formula, system, theory, remark, result
Pca2_1 HfO2 (010) slab in vacuum (6 cation layers), "unpassivated film, in-plane lattice biaxially strained by -1.5%, c is the polar axis", r²SCAN+rVV10, the same calculation in HSE06 missed its lab check; the k-mesh can miss a band edge, ionization energy from the bulk VBM averaged over both surfaces 8.04 eV
T-phase (P42/nmc) ZrO2 (001) film with 3 layers of metal ions and vacuum on both sides, "indices in the a, b, c = 3.6, 3.6, 5.2 Å setting, adsorbate-free", one-shot HSE06 on r²SCAN+rVV10 orbitals and geometries, not checked against measurements; the k-mesh can miss a band edge, ionisation energy (mean of both faces) 8.37 eV; average electron affinity (EA) of the top and bottom surfaces 3.17 eV; computed E_gap (counting any surface states) 5.20 eV